First-principles data

## anatase polymorph of TiO2 with 2 Sc and 2 Ta incorporated substitutionally at Ti sites for every 8 formula units, lowest-energy configuration found, relaxed to zero stress, space group P-1
HSE06 on r²SCAN+rVV10 geometries results
remark: not checked against measurements
calculated band gap: 3.8 eV

## Ir(111) with one fcc-bound O atom per four top-layer Ir atoms (2×2 periodicity), surface Ir atom (bonded to 9 Ir, and to C of the adsorbate; 1.1 Å below the adsorbate-free surface's top heavy atom) beside reacted CF2 (split into CF (on Ir and O) and F (on Ir)), θ = 0.98 nm⁻²
RPBE ΔSCF on r²SCAN+rVV10 geometries results
remark: its lab check passed, but had no case like this; other products may be lower
Ir 4f7/2 core-level binding energy relative to E_F (calibrated against one experimental peak): 60.76 eV
XPS chemical shift of Ir 4f7/2 from the substrate component: -0.04 eV

## amorphous InGaZnO4 quenched at 270 K/ps, O atom (bonded to 1 In, 1 Ga and 2 Zn; to 2 In and 2 Zn without the defect; 3.47 Å from the defect) at an O vacancy holding one H (charge +1; as H on metal; the missing O was bonded to 1 In, 1 Ga and 2 Zn; nearest metals Ga at 1.9 Å, Zn at 2.0 Å, In at 2.1 Å, Zn at 2.6 Å and Ga at 3.5 Å)
r2SCAN meta-GGA results
remark: such values missed their lab check; a learned potential made the glass
C_Q (e²qQ/h) of ¹⁷O: -1.82 MHz
EFG tensor asymmetry: 0.21

## reaction Ni(CH3C(O)CC(CH3)O)(acac)* → Ni(acac)* + CH3C(O)CC(CH3)O* on Al/Ni-terminated NiAl(110), acac: acetylacetonate
r²SCAN+rVV10//rev-vdW-DF2 results
remark: this method puts whole depositions too far uphill
ΔE_r (each adsorbed species calculated separately): 0.07 eV

## the gas-phase dissociative ionization e⁻ + IrF(CO)2 → Ir(CO)2 + F⁺ + 2 e⁻
ωB97M-V//ωB97X-D3(BJ) results
remark: not checked against measurements
0 K thermochemical threshold energy: 21.97 eV

## amorphous Ga-Zn oxide (Ga:Zn = 1:1), O atom (bonded to 1 Ga and 3 Zn; 2.70 Å from the defect) at an O vacancy (charge 0; the missing O was bonded to 2 Ga and 2 Zn; nearest metals Ga at 1.4 Å, Ga at 1.6 Å, Zn at 2.3 Å, Zn at 2.8 Å and Zn at 2.9 Å)
LAK on r²SCAN geometries results
remark: such values missed their lab check; a learned potential made the glass
C_Q (e²qQ/h) of ¹⁷O: 2.26 MHz

## Ca/Zr co-substituted wurtzite GaN with cation-site fractions of 8.33% Ca and 8.33% Zr, stress-free, Ga40Ca4Zr4N48 SQS supercell, one configuration
r²SCAN+rVV10 results
remark: this method missed its lab check
ε_∞,⊥: 5.73
optical dielectric constant along the c-axis: 5.90

## aqueous conversion of [Pb(HO2)(OH)(H2O)2] (distorted seesaw, singlet, ligand bound by 1 O, protonated at O) to [Pb(HO2)(OH)(H2O)] (trigonal pyramidal, singlet, ligand bound by 1 O, protonated at O), balanced by liquid water; ligand, in any protonation state: peroxide
PBE0-D3(BJ)/SMD//B3LYP-D4 with no outer waters results
remark: not checked against measurements
standard Gibbs free energy change at 25 °C: -11.3 kJ mol⁻¹

## reaction Cu(hfac)2* → Cu(CF3C(O)CC(CF3)O)(hfac)* + H* on Al-terminated θ-CuAl2(001) precovered with 15.9 Al per nm², 1.83 nm² cell, hfac: hexafluoroacetylacetonate
RPBE//rev-vdW-DF2 results
remark: only an estimate, as no saddle converged
E_TS relative to the gas-phase reactant: 0.06 eV

## gas-phase dissociation MoCl2(NCMe)2 → MoCl(NCMe)2 + Cl, NCMe: acetonitrile
B2GP-PLYP-D3(BJ)//ωB97X-D3(BJ) results
remark: not checked against measurements
BDE at 0 K: 4.64 eV

## NH2- and NH-covered beta-phase Si3N4(0001) (6.0 and 6.0 per nm², respectively), Cl atom (in Cl2H2HfN; bonded to Hf; accepting an H bond from N; one of 2 alike) of the adsorbed product of the step N-HfCl3* + NH3 → N-HfCl2(NH2)* + HCl (earlier: HfCl4 binds at N-H and loses Cl as HCl), θ = 0.67 nm⁻²
HSE06 ΔSCF on r²SCAN+rVV10 geometries results
remark: not checked against measurements; the product may have lower forms
chemical shift ΔE_b of the chlorine 2p3/2 binding energy relative to chlorine bonded to hafnium in HfCl4 vapour: -4.61 eV

## TiBr4 adsorbed on single-layer MoS2 without a substrate, 0.72 intact molecules per nm²
r²SCAN+rVV10 results
remark: not checked against measurements
binding energy to the surface (negative if bound): -0.47 eV

## Lu3NiGa5 (P-62m), crystal structure from r2SCAN
PBEsol + Boltzmann transport with a constant mean free path results
remark: not checked against measurements
transverse Lorentz-force magnetoresistance Δρ/ρ (mean over three axes, B × MFP = 100 T nm): 2.3 %
transverse Lorentz-force magnetoresistance Δρ/ρ (mean over three axes, B × MFP = 1000 T nm): 68 %
relative resistivity change from orbital motion in a longitudinal magnetic field, averaged over three axes at Bℓ = 100 T nm: 0.89 %
relative resistivity change from orbital motion in a longitudinal magnetic field, averaged over three axes at Bℓ = 1000 T nm: 18 %

## Si_Zr at the 180° domain wall on (100) in polar orthorhombic ZrO2 (space group Pca2_1), with the tetragonal pattern reversed and the polar layers in register, charge 0, defect at (0, 0, 0) of the non-polar parent's cell, one defect per 51 Å² of wall
r²SCAN+rVV10 results
remark: not checked against measurements; the defect partly reverses its neighbours; the two domains differ here, though by symmetry they shouldn't
abs(E_domain 1 − E_domain 2) of the defect: 0.031 eV

## Cu (Fm-3m), P_{i}, most stable configuration, P chemical potential from PH3 (reactant) and H2 (product)
r²SCAN+rVV10 on rescaled r²SCAN geometries results
remark: not checked against measurements
dissolution energy neglecting zero-point vibrations: 2.39 eV
E_sol incl. r2SCAN ZPE: 2.21 eV

## CHCHC adsorbate on the Al/Sc-terminated Al3Sc(111) facet
rev-vdW-DF2 results
shortest adsorbate-to-substrate C–Al bond distance: 1.98 Å
shortest adsorbate-to-substrate C–Sc bond distance: 2.25 Å
r_max(C–C), adsorbate-internal bonds: 1.42 Å
intramolecular C–H bond length of the adsorbed species: 1.10 Å